Simulation summary

formula & symmetry & case & functional & E$_{surf}$ [J/m^2] \\
\hline
TlH$_3$Br$_4$ & R-3c & (02-21) facet & r²SCAN+rVV10 & 0.18 \\